Simulation summary

formula	space group	case	functional	remark	common logarithm of the vacancy content per matrix atom that puts half of the I in I–vacancy complexes at 100 °C	common logarithm of the vacancy content per matrix atom that puts half of the I in I–vacancy complexes at 400 °C	common logarithm of the vacancy content per matrix atom that puts half of the I in I–vacancy complexes at 800 °C
IrSi	Pnma	one I atom captured by the Ir monovacancy	r²SCAN	not checked against measurements; the lowest interstitial has a host atom off its site, which may take a high barrier to reach; the small cell strains the interstitial, raising its energy	-28.0	-15.5	-9.7
RhAl	Pm-3m	I trapped at a vacancy of Al	r2SCAN+rVV10 on rescaled r2SCAN geometries	not checked against measurements; the small cell strains the interstitial, raising its energy	-103.3	-57.2	-35.8
AlIr	Pm$\bar{3}$m	one I atom captured by the Al monovacancy	r²SCAN	not checked against measurements; the real crystal is probably full of vacancies, unlike this ideal one; the small cell strains the interstitial, raising its energy	-95.4	-52.8	-33.0
TiAlN2	I41/amd	I trapped at a vacancy of Ti	r²SCAN	not checked against measurements; the small cell strains the interstitial, raising its energy; the lone vacancy reconstructs, with one Al atom moved from its own site to a site of Ti	-55.4	-30.7	-19.2